Simulation summary

Within PBEsol ΔSCF on r2SCAN+rVV10 geometries, a Fe atom (in FeHO; bonded to O, and to 2 O of the surface) of the adsorbed product of the step O-Fe(C5H5)* + H2O → O-Fe(OH)* + CpH (earlier: FeCp2 binds at O-H and loses Cp as CpH) on hydroxylated α-cristobalite SiO2(101) (single silanols, 4.9 OH/nm²) (surface coverage 0.61 nm⁻²) (remark: its lab check passed, but had no case like this; its calibration, in a metal, may not carry over; the product may have lower forms; less sure, as electrons probably drifted into a level that the hole pulls down; about the mean of a spin-split line; functionals disagree widely; less sure for a transition metal in a compound) is found to have a Fe 2p3/2 BE (vs. E_vac of the adsorbate-free surface, one-point calibration to experiment) of 715.23 eV.

Within TASK on r2SCAN+rVV10 geometries, a shorted capacitor of polar (Pca21) Hf0.5Zr0.5O2 (001) between Mo(110) electrodes (8 cation planes thick, ordered alloy, bcc Mo strained to fit the film, abrupt single-domain model, polarization counted from cubic fluorite, with Ti in place of all the outermost cations at its top interface, polarized toward the top interface) (remark: not checked against measurements) is found to have a change in electron barrier height at the top interface relative to the stoichiometric interface of 0.80 eV.

C on As's site next to Se on As's site in zinc-blende GaAs (F-43m) (charge 0) was studied in r2SCAN meta-GGA (remark: such values missed their lab check, which had only other elements; one k-point can split like atoms by about 0.3 eV), where its ΔE_B(Ga 2p) w.r.t. perfect bulk (initial-state approx., 1 atom, 1.3 Å from defect center) equals 0.27 eV, its Ga 2p ΔBE (initial state, defective minus perfect crystal, 2-atom average at 2.8 Å from the defect center) equals -0.08 eV, its Ga 2p ΔBE (initial state, defective minus perfect crystal, 2-atom average at 3.3 Å from the defect center) equals 0.34 eV, its ΔE_B(Ga 2p) w.r.t. perfect bulk (initial-state approx., 1 atom, 3.8 Å from defect center) equals -0.10 eV, its ΔE_B(Ga 2p) w.r.t. perfect bulk (initial-state approx., 1 atom, 4.3 Å from defect center) equals 0.45 eV and its Ga 2p ΔBE (initial state, defective minus perfect crystal, 2-atom average at 5.8 Å from the defect center) equals -0.12 eV.

As_i at the interstitial-type Frank partial in silicon (No. 227) (Burgers vector 1/3⟨111⟩, line along ⟨110⟩, fault plane (111), core structure: 5/7 ring, with every atom fourfold, one defect per 15.4 Å of line) was studied in HSE06 on r2SCAN geometries (remark: the same calculation in r2SCAN missed its lab check), where its binding energy to the dislocation (positive = attractive) at a Fermi level 0.19 eV above the VBM equals 2.66 eV and its binding energy to the dislocation (positive = attractive) at a Fermi level 0.8 eV above the VBM equals 2.66 eV.

Within r2SCAN ΔSCF on r2SCAN+rVV10 geometries, a surface Hf atom (bonded to 6 O, and to C and Zn of the adsorbate; 1.6 Å below the adsorbate-free surface's top heavy atom) beside intact adsorbed ZnMe2 on hydroxylated m-HfO2(-111) with terminal and bridging OH coverages of 2.3 and 2.3 nm⁻² (surface coverage 0.76 nm⁻²) (remark: its lab check passed, but had no case like this; its calibration, in a metal, may not carry over; less sure for a transition metal in a compound) is found to have a Hf 4f7/2 BE (vs. E_vac of the adsorbate-free surface, one-point calibration to experiment) of 21.51 eV.

Within r2SCAN meta-GGA, an extra Y atom in amorphous TiO2 (Fermi level at mid-gap) (remark: not checked against measurements; a learned potential made the glass) is found to have a most stable charge state of 3 e.

Within DFT (PBEsol), transport of a substitutional Cu atom with an accompanying vacancy on the Al sublattice along the Σ3 (111)[1-10] symmetric tilt grain boundary of CsCl-prototype IrAl (remark: not checked against measurements) is found to have a defect segregation energy with respect to bulk IrAl (negative = bound) of 2.54 eV.

extra O atom at an interstitial site near the SiO2/Si3N4 interface (z = 0.5 Å into a-SiO2 (z = 0 at interface 2), nearest bonded atoms 2 Si at q = +2 and 2 Si at q = -2) was studied in HSE06 hybrid DFT (remark: one site in one model; includes a wider rearrangement of the stack; this method missed its lab check), where its defect level (+1/0) above E_V of a-Si3N4 equals 1.20 eV, its separation between the amorphous Si3N4 conduction-band edge and the +1/0 trap level, E_C − E_t equals 3.25 eV, its defect level (+1/0) above E_V of a-SiO2 equals 3.53 eV and its separation between the amorphous SiO2 conduction-band edge and the +1/0 trap level, E_C − E_t equals 3.94 eV.